Calculated properties

With DFT-r2SCAN, we obtain for Ga₄PtPd₃ (R3) (slab: large) (remark: −1.13 eV on another face) an adsorption energy of S by r2SCAN of -0.75 eV.

Calculations on the (311) surface of Ni2Cu5Sn4Sb4 (Cm) with DFT-r2SCAN yield an adsorption energy of S by r2SCAN of -0.81 eV.

Calculations on a (0001)-oriented Bi₂Ag₃₇ surface (P3̄) with DFT-r2SCAN yield an adsorption energy of S by r2SCAN of -0.59 eV.